Calculated properties

tetragonal Al2MgY (P4/mmm) / r2SCAN / N(EF) 0.28 per eV per atom
tetragonal SnIn2CuBa (I4mm) / r2SCAN / N(EF) 0.35 per eV per atom
monoclinic Sn2Ru2La2N (C2/m) / r2SCAN / N(EF) 0.51 per eV per atom
Hg2TeS (R3m) / r²SCAN+rVV10 / N(EF) 0.044 per eV per atom
tetragonal Pt4Ba2Ge3As (P-4m2) / r2SCAN / N(EF) 0.49 per eV per atom
orthorhombic AlTi4 (Imma) / r2SCAN / N(EF) 0.64 per eV per atom
orthorhombic Ga9Ru3La2 (Cmcm) / r2SCAN / N(EF) 0.49 per eV per atom
Sc2MgAg3 (P4/mmm) / r2SCAN / N(EF) 0.69 per eV per atom